DFT results

We ran PBEsol+SOC on Ir4 Mg1 Sc1 in F-43m, No. 216 and found that its density of states within about 0.2 eV of the Fermi level is 0.921 states/eV per atom. We ran r2SCAN on ordered Si₂.₅Ge₁.₅C in Cm, No. 8 and found that its density of states within about 0.2 eV of the Fermi level is 0.053 states/eV per atom. We ran PBEsol on Co1 Nb1 Ta2 Zr2 in C2/m, No. 12 (-1% uniaxial strain along [001]) and found that its density of states within about 0.2 eV of the Fermi level is 0.798 states/eV per atom, its energy relative to the unstrained cell is 1.007 meV/atom and its uniaxial stress, positive in tension is -1.684 GPa. We ran PBEsol on Al4NP2Sb in Pmm2 and found that its density of states within about 0.2 eV of the Fermi level is 0.181 states/eV per atom. We ran PBEsol on Cr1 F6 Ge1 in R-3m, No. 166 (on the lattice of GeWF6) and found that its density of states within about 0.2 eV of the Fermi level is 0.321 states/eV per atom, its spin polarisation near the Fermi level is 100 % and its largest spin moment on one atom is 3.374 μB. When ordered TiGe₀.₄Si₀.₆ in P2/m, No. 10 (at 4.5 GPa) is calculated with r2SCAN (remark: doubtful), the density of states within about 0.2 eV of the Fermi level is 0.474 states/eV per atom. We ran MS2 on Mo1 Si2 Zr2 in P4/mbm, No. 127 and found that its density of states within about 0.2 eV of the Fermi level is 0.355 states/eV per atom. When Co1 Pt2 W1 in Cmcm, No. 63 (at 6 GPa) is calculated with LDA, the density of states within about 0.2 eV of the Fermi level is 0.961 states/eV per atom, the spin polarisation near the Fermi level is -14.21 % and the largest spin moment on one atom is 0.201 μB. We ran LDA on As1 P3 Pd2 Sr1 in Imm2, No. 44 (-0.8% biaxial strain in the (010) plane) and found that its density of states within about 0.2 eV of the Fermi level is 0.180 states/eV per atom, its energy relative to the unstrained cell is 1.461 meV/atom and its mean in-plane stress, positive in tension is -1.592 GPa. When Rh3PtAl4 in Pmmm is calculated with LDA, the density of states within about 0.2 eV of the Fermi level is 0.264 states/eV per atom. We ran PBEsol on MnB4 in Immm (+2.4% biaxial strain in the (100) plane, other dimensions held) and found that its density of states within about 0.2 eV of the Fermi level is 0.167 states/eV per atom, its spin polarisation near the Fermi level is -7.51 %, its largest spin moment on one atom is 0.544 μB, its energy relative to the unstrained cell is 20.34 meV/atom and its mean in-plane stress, positive in tension is 17.97 GPa. When TaIr in Cmcm is calculated with PBEsol, the density of states within about 0.2 eV of the Fermi level is 0.598 states/eV per atom, the mean Fermi velocity is 4.033 10⁵ m/s, the shear modulus (Hill average) is 95.80 GPa, the Young's modulus (Hill average) is 258.1 GPa, the Poisson's ratio (Hill average) is 0.347 and the longitudinal speed of sound in a polycrystal is 4.616 km/s.